First-principles data

We ran HSE06 + SOC on electrons in La3SnO6 (R-3) and found that its highest power factor over relaxation time (300 K) is 7.6 ×10¹⁰ W/(m K² s), its highest power factor over relaxation time (600 K) is 5.5 ×10¹⁰ W/(m K² s) and its highest power factor over relaxation time (900 K) is 4.2 ×10¹⁰ W/(m K² s).